Computed values

ordered In0.5Ga0.5S (space group P-6m2)
functional: MACE-MPA-0+D3(BJ) (machine-learned potential)
remark: without LO-TO splitting
highest optical phonon frequency at Γ: 327 cm⁻¹

CsNiCl3-type CdCsBr3, uniaxially strained by +1% along [0001], zero transverse strain
functional: DFT (PBEsol)
E_strained − E_unstrained: 0.195 meV per atom
uniaxial stress (tension positive): 0.308 GPa

Mo3NbSe8 (space group Pmm2), +3% uniaxial deformation along [001]
functional: r2SCAN+D3(BJ)
volume: 21.1 Å^3/atom

Ga2Al3P2As3 (space group Imm2), -2% biaxial strain in the (100) plane
functional: PET-OMAD-S+D3(BJ) (machine-learned potential)
volume: 20.6 Å^3/atom

Hf5ZrN6 (space group P-62m), +2.25% uniaxial strain along [0001], other dimensions held
functional: DFT (PBE)
⟨dNN⟩: 2.289 Å
shortest N–X distance (X in the first shell): 2.284 Å
maximum distance from N to its first-shell neighbors: 2.318 Å

LiBiPb2O6 (space group R3), -1% biaxial strain in the (0001) plane
functional: DFT (PBEsol)
remark: doubtful
electron effective mass: 2.33 m_0

MnTh2N3 (space group C2/m)
functional: DFT (r2SCAN)
DOS near EF (about ±0.4 eV): 0.357 states/eV per atom
maximum spin magnetic moment on a single atom: 2.417 μ_B

ZnPbTe2 (space group P-4m2)
functional: hybrid DFT (HSE06)
computed energy gap: 0.69 eV

Al3Ga3N5P (space group P3m1)
functional: SCAN
computed energy gap: 0.00 eV

Ba2FeNbO6 (space group P4/mmm)
functional: CHGNet 0.3.0 (machine-learned potential)
modulus of rigidity (Hill average): 62.32 GPa
modulus of elasticity (Hill average): 161.1 GPa
elastic constant C11: 247.8 GPa
elastic constant C12: 90.44 GPa
elastic constant C13: 82.95 GPa
elastic constant C33: 176.0 GPa

CoRu7 (space group P4/mmm), uniaxially strained by +1.6% along [001], zero transverse strain
functional: DFT (PBE)
DOS near EF (about ±0.2 eV): 1.139 states/eV per atom

HfNb2Mo3N6 (space group P3m1)
functional: PET-MAD-S 1.6 (machine-learned potential)
volume: 10.6 Å^3/atom